Compound	Space group	System	Theory	Remark	Result
clean Mo(110)	-	MoCl5 adsorbed on a full inhibitor layer of acetylacetone (enol) (bound by Hacac → C5H7O2* + ½ H2; 3.3 per nm²), at a gas pressure of 10 Pa, in a 1.54 nm² simulation cell	transition-state theory on r2SCAN+rVV10	not checked against measurements; each molecule is taken to wait as the bound ion; the adsorbed precursor is ionized, so this holds only at about one per cell; with estimated vibrations	log₁₀ of the equilibrium fractional surface coverage of the undissociated molecule at 400 °C, reactions excluded -0.1
hcp elemental ruthenium	-	substitutional molybdenum (Mo_{Ru})	r2SCAN meta-GGA	the same calculation in PBEsol missed its lab check	lowest eigenvalue of the elastic dipole tensor (positive for lattice expansion) 3.8 eV; middle principal value of the elastic dipole tensor Pij (positive = expands the crystal) 3.8 eV; highest principal component of the elastic dipole tensor, P_max (positive for expansion of the host) 4.7 eV
gaseous BCl3(OMe2)	-	name: trichloro(dimethyl ether)boron	ωB97M-V//ωB97X-D3(BJ)	not checked against measurements; spin-contaminated; not a one-electron transition, so may not be a spectrum's first strong band	E(neutral) − E(anion) at the optimised anion geometry (weakly bound fragments) 5.73 eV
non-crystalline Al2O3 with 7.2 surface OH groups per square nanometer	-	reaction O-H* + MoCl5 → O-MoCl4* + HCl at a full inhibitor layer of ethanol (bound by EtOH + OH* → C2H5O* + H2O; 5.4 per nm²), less one molecule per cell,, surface cell area 1.11 nm²	HSE06-D3(BJ)//r2SCAN+rVV10	not checked against measurements; one patch of a glass that a learned potential made; the slab has a lower form	reaction energy to the fully separated products, referenced to the separated reactants -0.63 eV
zinc blende Si0.5Ge0.5	F-43m, no. 216	carbon interstitial (C_{i}), an ordered alloy, charge -1, spin 1/2, about Cs symmetry, nucleus: Si with 4 Ge at 2.40 to 2.49 Å, 5.86 Å from the atom with the most spin	DD-PBE0 on HSE06 geometries	-	net spin within the atom's Voronoi cell 0.047 electrons
C2(ads) → 2 C(ads) on RuAl(100) (Al termination)	-	-	harmonic transition-state theory on r2SCAN+rVV10//rev-vdW-DF2	the same calculation in rev-vdW-DF2 missed its lab check on barriers	log10 of the forward rate coefficient in s⁻¹ at 200 °C -14.9; log10 of the forward rate coefficient in s⁻¹ at 300 °C -10.1; log10 of the forward rate coefficient in s⁻¹ at 400 °C -6.7; log10 of the reverse rate coefficient in s⁻¹ per surface site at 300 °C, for unit coverages of the reacting species 3.2
Pd_i in amorphous TiN	-	geometry-optimized from the largest cavities, site average	r2SCAN meta-GGA	a learned potential made the glass	q_Bader(Pd) at the lowest-barrier saddle point -0.25 e; volume of the Bader basin of Pd at the easiest hop's saddle 17.9 Å³; magnetic moment of Pd at the saddle point of the lowest-barrier hop 0.0 Bohr magnetons; first-neighbor distance of Pd at the saddle of the hop with the lowest activation energy 2.07 Å
gas-phase silylation Cu(Me-amd) + Si2H6 → Cu(SiH3) + SiH3N(C(CH3)(NCH3))(CH3)	-	Me-amd: N,N'-dimethylacetamidinate	PW6B95-D3(BJ) on a saddle from the learned potential OrbMol-v2	not checked against measurements; DFT didn't confirm this saddle	electronic energy change from the separated reactants to the transition structure on the singlet potential energy surface -68.6 kJ mol⁻¹
amorphous InGaZnO_x (In/Ga/Zn molar ratio 10/1/1)	-	In atom (bonded to 6 O; 3.31 Å from the defect) at an O vacancy holding one H (charge +1; as H on metal; the missing O was bonded to 3 In; nearest metals In at 1.9 Å, In at 2.2 Å, In at 2.8 Å, In at 3.3 Å and In at 3.6 Å)	r2SCAN meta-GGA	not checked against measurements; a learned potential made the glass; without the cell's charged background, about 0.2 eV higher per unit of positive charge; with the core hole its sign may differ	initial-state In 1s binding energy relative to the average for indium in the defect-free film -0.08 eV; ΔEB(In 1s, initial state) with respect to the same site in the defect-free cell 0.19 eV
gas-phase reaction SiH3(NSi2H6) → SiH2(NSi2H6) + H	-	NSi2H6: disilylamido	a collision-limit estimate on r2SCAN-D4//PBE0-D3(BJ)	not checked against measurements	log10 k∞ (s⁻¹), upper bound, 200 °C -22.5; log10 k∞ (s⁻¹), upper bound, 300 °C -15.5; log10 k∞ (s⁻¹), upper bound, 400 °C -10.6
CaIr2Ge2 (calcium iridium germanide)	I4/mmm, no. 139	at the r2SCAN equilibrium geometry	LAK	-	mean Fermi velocity vF 7.46 ×10⁵ m/s
polar orthorhombic HfO2 (Pca2₁) with N on 6.25% of anion sites, charge-compensated by vacancies on 3.12% of O sites	-	variable-cell relaxation to zero stress, Hf32O58N4 supercell	DFT (PBEsol)	not checked against measurements	average high-frequency dielectric constant ε∞ 5.33
clean W(110)	-	W(CO)6 adsorbed, surface cell area 1.13 nm²	optB88-vdW//r2SCAN+rVV10	not checked against measurements; the adsorbed molecule has a nearly broken bond	adsorption energy for molecular (undissociated) adsorption, negative if favourable -4.42 eV
Ga dangling bond back-bonded to three N atoms near the interface of Si3N4 on the polar faces of Al0.25Ga0.75N	-	0.6 Å into the Al0.25Ga0.75N from interface 1, the metal face, (0001), of Al0.25Ga0.75N against Si3N4, total charge 0, reaction: Ga-H + HF → Ga-F + H2	r2SCAN meta-GGA	one path at one site in one model; the bonds that change differ from those named; not checked against measurements	energy of the final state with respect to the neutral passivated site alone and a free HF molecule -0.65 eV; asymptotic reaction energy (separated reactants to separated products) -1.47 eV
reaction Rh(CH2CHCH2)(CO)2(g) + 1/2 CH3OH(g) → Rh(s) + CH3CHCH2(g) + 1/2 HCHO(g) + 2 CO(g)	-	-	rev-vdW-DF2	this method missed its lab check, putting depositions too far uphill	electronic reaction energy ΔEr 1.24 eV; reaction free energy at 200 °C with each gas at 1 bar -0.25 eV; reaction free energy at 300 °C with each gas at 1 bar -0.53 eV; reaction free energy at 400 °C with each gas at 1 bar -0.81 eV
amorphous AlF3	-	ligand transfer F* + SiCl4 → Cl* + SiFCl3, which hands Cl to a top Al atom (originally bonded to 5 F), 1.39 nm² cell	r2SCAN+rVV10	one site of one small amorphous model	length of the newly formed Cl-Al bond in the product 2.08 Å
isolated slab with 3 metal-atom layers built from bulk ferroelectric Pca21 ZrO2 in the (111) orientation	-	polar axis along c, clean surfaces	r2SCAN on r2SCAN+rVV10 geometries	not checked against measurements	bulk energy difference ΔE, parent phase minus monoclinic (P21/c) phase 50.0 meV per cation; E_vac(P+ face) − E_vac(P− face) -0.78 eV
non-crystalline HfO2 with 6.7 surface OH groups per square nanometer	-	reaction imidazole → N2C3H3* + H* (by N-H scission), at a gas pressure of 10 Pa, in a 1.19 nm² simulation cell	transition-state theory on rev-vdW-DF2//r2SCAN+rVV10	this method missed its lab check on sticking probabilities; one patch of a glass that a learned potential made; with estimated vibrations	log10 of the first-order rate constant for reaction of the adsorbed species, in s⁻¹, at 250 °C 7.1
the reaction Ir(MeCp)* + H* → Ir* + MeCpH* on Ir(211)	-	MeCpH: 1-methylcyclopentadiene	optB88-vdW//rev-vdW-DF2	the same calculation in rev-vdW-DF2 missed its lab check; the saddle is only one stage's, and another may be higher; the barrier may be too low, as DFT didn't follow the whole path; DFT didn't follow the whole path	energy barrier measured from the isolated adsorbed reactants 1.47 eV
F⁻ + CF3CFCH channel in DEA to gaseous CF3CF=CHF	-	parent molecule: (Z)-1,2,3,3,3-pentafluoropropene	ωB97M-V//ωB97X-D3(BJ)	not checked against measurements	thermochemical reaction threshold ΔE(0 K) 1.94 eV
Mo(110)/CoSi(001) contact (bcc Mo, B20 CoSi)	-	lower crystal first, 8:3 ratio of surface cells, max. strain 2.2%, 10° between close-packed directions of adjacent crystals	r2SCAN meta-GGA	this method missed its lab check; an idealized interface	interfacial work of adhesion, CoSi overlayer on Mo 3.72 J/m²
amorphous InGaO_x (In/Ga = 3/1)	-	O atom (bonded to 3 In and 1 Ga at 1.93 to 2.22 Å), non-defective cell, melt-quench realization 3	r2SCAN with semicore states	such values missed their lab check; a learned potential made the glass	¹⁷O C_Q -3.57 MHz
InGaZnO4 (amorphous, quench rate = 270 K/ps)	-	12 non-hydroxyl O atoms (those within 4 Å of the defect) at interstitial H (charge +1; as a hydroxyl; nearest metals Ga at 2.5 Å, Ga at 2.6 Å, Ga at 2.7 Å, In at 2.8 Å and Zn at 2.8 Å)	r2SCAN meta-GGA	not checked against measurements; a learned potential made the glass; without the cell's charged background, about 0.2 eV higher per unit of positive charge	mean initial-state chemical shift in O 1s binding energy with respect to the same sites in the defect-free host 0.12 eV
CH2CHCH* → CHCHCH* + H* on the Si-terminated TaSi2(10-12) surface	-	-	optB88-vdW//rev-vdW-DF2	not checked against measurements	reaction energy with each species adsorbed separately -0.43 eV
InP (F-43m) with Be on 3.7% of the In sites (7.3×10²⁰ cm⁻³)	-	periodic array of neutral dopants, at the undoped r2SCAN+rVV10 lattice, no spin-orbit coupling	HSE06 on r2SCAN geometries	not checked against measurements	v_doped/v_undoped (band velocity at the Fermi surface, supercell folding corrected) 0.99; unfolded spectral weight at the Fermi wave vector kF 98 %; relative Be weight in the band's Fermi-surface states 0.5 %; host band weight on the substitution site before doping (at the Fermi surface) 1.0 %
a-Si3N4 surface model with 4.3 NH2 sites and 4.3 NH sites per nm²	-	etch step (*N)2SiF2 + HF(g) + H2O(g) → (*N)SiF3 + *NH + H2O(g) (HF breaking the Si-N back bond, with H2O as the proton's relay; once the site has reacted with 1 HF), reacting Si: initial d(Si-F) = 1.59, 1.61 Å, d(Si-N) = 1.73, 1.75 Å, 1.73 Å bond broken, 1.16 nm² supercell	r2SCAN+rVV10	one patch of a glass that a learned potential made; one site of one small amorphous model; the surface is metastable, as it has a lower form	net charge on the reacting N atom at the transition state from Hirshfeld population analysis -0.23 e; net charge on the reacting F atom at the transition state from Hirshfeld population analysis -0.32 e; net charge on the reacting O atom at the transition state from Hirshfeld population analysis -0.25 e
TiSi2(111) surface reaction SiH3Cl* → SiH2Cl* + H* (C54 structure, Si-terminated slab, 10.3 at./nm² of preadsorbed Cl)	-	supercell area of 1.36 nm²	harmonic transition-state theory on rev-vdW-DF2	this method missed its lab check on clean surfaces' barriers; the surface itself rearranges; the layer rearranges into a lower form than its reference; the layer has a lower arrangement that the search missed; counts from the reactant's rearranged layer; the top may be too high, as its layer is in a higher form than the reactant's; may include a further rebuilding of the surface	log10 of the forward rate coefficient in s⁻¹ at 200 °C -2.5; log10 of the forward rate coefficient in s⁻¹ at 300 °C -0.1; log10 of the forward rate coefficient in s⁻¹ at 400 °C 1.5
gas-phase reaction InMe2(OiPr) + H2O → InMe(OH)(OiPr) + CH4	-	-	transition-state theory on r2SCAN-D4//PBE0-D3(BJ)	not checked against measurements; the barrier from the reactants' complex may be much higher	log10 of the pseudo-first-order rate constant in s⁻¹ at 100 Pa of co-reactant and 200 °C -2.5; log10 of the pseudo-first-order rate constant in s⁻¹ at 100 Pa of co-reactant and 300 °C -1.7; log10 of the pseudo-first-order rate constant in s⁻¹ at 100 Pa of co-reactant and 400 °C -1.1
H-terminated Si(100)-(2×1), one H per dimer atom	-	etch step Cl(g) → Cl (on its neighbour Si), with none of the surface's bonds parted (the first reaction of Cl• near the Si-Si back bond of (*Si)2SiCl2; once the site has reacted with 1 HCl), 1.18 nm² supercell	rev-vdW-DF2//r2SCAN+rVV10	r2SCAN+rVV10 missed its lab check on barriers; a barrierless path may exist; a structure isn't fully relaxed; another bond may react more easily; its electronic state is in doubt; semilocal DFT tends to lower or remove radicals' barriers; the etchant has already bound at the start; the saddle may be that of another motion	reaction barrier with respect to the path's starting point 0.02 eV
GeOBr⁻ + Br dissociation channel of electron attachment to an isolated GeOBr2 molecule	-	-	B2GP-PLYP-D3(BJ)//ωB97X-D3(BJ)	not checked against measurements	thermochemical reaction threshold ΔE(0 K) -0.79 eV
single Ni-for-Ir substitution 0.3 Å under the mixed Al–Ir termination of IrAl(110)	-	-	RPBE on rescaled rev-vdW-DF2 geometries	the same calculation in rev-vdW-DF2 missed its lab check on pure metals	substitutional formation energy referenced to ferromagnetic solid Ni and to solid Ir 0.47 eV; energy of the impurity at this site relative to the same kind of site 4.4 Å deep (negative means more stable here) -0.26 eV
the first transition state in the aqueous cleavage of the Si-N bond of Si(OH)3-NHSiH3 (a cluster model of silicon nitride) by water (helped by NH4⁺)	-	3 further explicit waters, etchant at 1 mol/L, associative path; at this point: Si-O forms and H transfer	B3LYP-D4/C-PCM	-	Si-N bond distance (bond to the leaving group) 1.931 Å; imaginary-mode frequency νi (magnitude) 791 cm-1; internuclear distance of the nascent Si–O bond 2.080 Å; angle between the forming bond and the leaving-group bond 176 deg